Calculated properties

Compound	Space group	Case	Functional	Theoretical band gap [eV]
C$_{4}$S$_{6}$	P2$_{1}$/c	under biaxial strain of -3% in the (010) plane	DD-RSH-CAM	3.26
stannite Ag$_{2}$ZnSiSe$_{4}$	-	under biaxial strain of -1.5% in the (001) plane	rev-vdW-DF2	0.29